DFT results

Within r2SCAN, the (111) surface of Ta5Re3 (space group P4/mmm) is found to have a surface energy of 3.43 J/m2.
Within a learned potential, Reuss's bound at 300 K, on a structure that the potential relaxed and DFT didn't, Ga3Rh4Tb2 (space group Cmce, no. 64) is found to have a Reuss bulk modulus at 300 K by a learned potential of 139.7 GPa.
Within r2SCAN, the (131) surface of Hf5TaC6 (space group C2/m) is found to have a work function of 3.71 eV.
Lu2SrSe4 (space group Pnma, no. 62) was studied in HSE06, where its calculated least direct gap equals 2.19 eV.